DFT results

Tricarbonyl(2,3-dimethylbutadiene)ruthenium adsorbed on bare a-HfO<sub>2</sub> (1.19 nm² cell) was studied in r²SCAN+rVV10 (remark: one patch of a glass that a learned potential made), where its molecular adsorption energy (negative if bound) equals -1.36 eV. H2 adsorbed on a full inhibitor layer of methanesulfonic acid (bound by MeSO3H → CH3SO3* + ½ H2; 5.6 per nm²) on clean TiN(100) (1.78 nm² cell) was studied in RPBE//r²SCAN+rVV10 (remark: r2SCAN+rVV10 missed its lab check on layers' densities and losses), where its molecular adsorption energy (negative if bound) equals 0.01 eV. Within r²SCAN+rVV10, triethylaluminium adsorbed on a full inhibitor layer of aniline (bound by aniline → C6H6N* + ½ H2; 2.7 per nm²), less one molecule per cell, on bare (110) face of tungsten (1.48 nm² cell) (remark: not checked against measurements) is found to have a molecular adsorption energy (negative if bound) of -2.11 eV. H2O adsorbed on a full inhibitor layer of trimethoxy(phenyl)silane (bound by SiPh(OMe)3 + H* → SiC8H11O2* + CH4O; 2.1 per nm²) on a-SiO<sub>2</sub> with an OH site density of 4.1 sites/nm² (1.45 nm² cell) was studied in r²SCAN+rVV10 (remark: this method missed its lab check on layers' densities and losses; one patch of a glass that a learned potential made; the slab has a lower form), where its molecular adsorption energy (negative if bound) equals -0.75 eV. Within optB88-vdW//r²SCAN+rVV10, MoO2Cl2 adsorbed on a full inhibitor layer of aniline (bound by aniline → C6H6N* + ½ H2; 3.3 per nm²) on bare Ru(10-10) (0.92 nm² cell) (remark: not checked against measurements; its electronic state is in doubt; r2SCAN+rVV10's magnetism here may be an artefact; the inhibitors move aside, over an unknown barrier) is found to have a molecular adsorption energy (negative if bound) of -1.38 eV.